DFT results

## rock-salt TiB (space group Fm-3m)
DFT-LDA results
density of states within about 0.2 eV of the Fermi level: 0.586 states/eV per atom
mean Fermi velocity: 5.826 10⁵ m/s
shear modulus (Hill average): 86.90 GPa
Young's modulus (Hill average): 227.1 GPa
elastic constant C11: 464.8 GPa
elastic constant C12: 61.35 GPa
experiment: TiB (Pnma): Young's modulus = 467 GPa (whisker)

## niccolite (AsNi), [0001] axis strained uniaxially by +0.75%
optB88-vdW results
density of states within about 0.2 eV of the Fermi level: 0.593 states/eV per atom
mean Fermi velocity: 5.650 10⁵ m/s
energy relative to the unstrained cell: 0.326 meV/atom
uniaxial stress, positive in tension: 1.001 GPa

## GeIn2Li (space group #225)
DFT (PBEsol) results
density of states within about 0.2 eV of the Fermi level: 0.531 states/eV per atom
mean Fermi velocity: 6.528 10⁵ m/s
elastic constant C11: 34.04 GPa
elastic constant C12: 50.78 GPa
elastic constant C44: 10.25 GPa

## hexagonal close-packed Mg
r2SCAN meta-GGA results
density of states within about 0.2 eV of the Fermi level: 0.388 states/eV per atom
shear modulus (Hill average): 22.95 GPa
Young's modulus (Hill average): 57.72 GPa
elastic constant C11: 70.52 GPa
elastic constant C12: 27.20 GPa
elastic constant C13: 21.26 GPa
experiment: shear modulus = 17 GPa (298 K, annealed), Young's modulus = 45 GPa (soft), C11 = 58.5 GPa (hcp, single crystal, 298 K), C12 = 26.1 GPa (hcp), C13 = 21.7 GPa (single crystal, 298 K, adiabatic, ultrasonic pulse)

## FeB-type LaSi (space group #62)
DFT (PBEsol) results
density of states within about 0.2 eV of the Fermi level: 0.878 states/eV per atom
shear modulus (Hill average): 42.30 GPa
Young's modulus (Hill average): 106.5 GPa
Poisson's ratio (Hill average): 0.259
longitudinal speed of sound in a polycrystal: 4.821 km/s
transverse speed of sound in a polycrystal: 2.748 km/s

## AlMoNiW (space group #216), using the TiWMoAl cell parameters
r2SCAN meta-GGA results
remark: doubtful: the cells may be in different spin or electronic states, so their differences needn't come from the stated change
density of states within about 0.2 eV of the Fermi level: 0.365 states/eV per atom
mean Fermi velocity: 4.264 10⁵ m/s
Drude plasma energy (mean over directions): 3.659 eV
resistivity times mean free path, ρλ (mean over directions): 19.94 10⁻¹⁶ Ω m²

## Pt2Al3 (space group P-3m1), +3% biaxial strain in the (0001) plane
PW91 results
density of states within about 0.2 eV of the Fermi level: 0.193 states/eV per atom
energy relative to the unstrained cell: 24.16 meV/atom
mean in-plane stress, positive in tension: 7.628 GPa

## Ga (space group Cmce), -1% uniaxial strain along [100]
revPBE+D3(BJ) results
density of states within about 0.2 eV of the Fermi level: 0.186 states/eV per atom
mean Fermi velocity: 8.037 10⁵ m/s
uniaxial stress, positive in tension: -0.287 GPa

## CMoW (space group #31)
DFT (PBEsol) results
density of states within about 0.2 eV of the Fermi level: 0.529 states/eV per atom
shear modulus (Hill average): 174.3 GPa
Young's modulus (Hill average): 445.6 GPa
Drude plasma energy (mean over directions): 5.986 eV
resistivity times mean free path, ρλ (mean over directions): 8.175 10⁻¹⁶ Ω m²
Poisson's ratio (Hill average): 0.278

## D022 Al3Hf
DFT (PBE) results
density of states within about 0.2 eV of the Fermi level: 0.322 states/eV per atom
mean Fermi velocity: 6.460 10⁵ m/s

## Heusler AlCu2Hf (space group #225)
DFT-LDA results
density of states within about 0.2 eV of the Fermi level: 0.296 states/eV per atom
mean Fermi velocity: 7.686 10⁵ m/s

## rock-salt NbC (space group Fm-3m)
DFT (PBEsol) results
density of states within about 0.2 eV of the Fermi level: 0.359 states/eV per atom
mean Fermi velocity: 8.233 10⁵ m/s
Drude plasma energy (mean over directions): 7.565 eV
resistivity times mean free path, ρλ (mean over directions): 7.100 10⁻¹⁶ Ω m²